First-principles data

La1 Pt1 (space group Cmcm, orthorhombic) by r2SCAN meta-GGA -> density 10.97 g/cm³, energy above competing phases -76 meV/atom, cohesive energy 6.08 eV/atom, states at Fermi level 0.73 per eV per atom
SnGe2O6 (space group P42/mnm) by r²SCAN+rVV10 -> magnetic moment 0.00 μB per atom
B2 Fe1 In1 O6 (space group R3̄, rhombohedral) by r²SCAN+U -> formation energy -2.28 eV per atom
wurtzite Ge₀.₅Si₀.₅ (space group P6₃mc, hexagonal) by r2SCAN meta-GGA -> volume 21.3 Å³ per atom